Simulation summary

Calculations on the antipolar Pbca phase of ZrO2 with Sr and Nb substituted on 6.25% and 12.5% of the cation sites, respectively (stress-free, one quasi-random Zr26Nb4Sr2O64 cell) with r²SCAN+rVV10 yield a mean Bader charge of Nb of 2.87 e, a mean Bader charge of Zr of 2.69 e, a mean Bader charge of Sr of 1.59 e and a mean Bader charge of O of -1.32 e.